Computed values

| crystal | theory | remark | result |
|---|---|---|---|
| grain boundary diffusion of Ge along the Σ5 (210)[001] symmetric tilt grain boundary in fcc Al | PBEsol | the same calculation in r2SCAN missed its lab check | ΔE_sub of Ge relative to the most stable Ge state there 0.00 eV; excess energy of the Ge_Al–V_Al defect complex over the most favorable Ge state there 0.40 eV; energy of interstitial or interstitialcy Ge above the most favourable Ge configuration there 0.15 eV |
| grain boundary diffusion of Ge along the Σ5 (310)[001] symmetric tilt grain boundary in fcc Au | PBEsol | the same calculation in r2SCAN missed its lab check | ΔE_sub of Ge relative to the most stable Ge state there 0.00 eV; excess energy of the Ge_Au–V_Au defect complex over the most favorable Ge state there 0.36 eV |
| Ge diffusion along the Σ5 (310)[001] symmetric tilt grain boundary in fcc Cu | RPBE | the same calculation in r2SCAN missed its lab check | ΔE_sub of Ge relative to the most stable Ge state there 0.00 eV; excess energy of the Ge_Cu–V_Cu defect complex over the most favorable Ge state there 0.47 eV; energy of interstitial or interstitialcy Ge above the most favourable Ge configuration there 0.29 eV |